Computed values

Task: estimate the GGA-PBEsol result for monoclinic Pd25Ta9Si2 (#8) (close pair).
Answer: electronic DOS in a window of about ±0.4 eV centered on the Fermi energy 0.489 states/eV per atom

Task: estimate the r²SCAN result for cubic HgNaRb2F6 (#225) (remark: doubtful: the cells may differ in a second way, such as a distortion that only some of them made, so their differences needn't come from the stated change).
Answer: electronic DOS in a window of about ±0.4 eV centered on the Fermi energy 0.504 states/eV per atom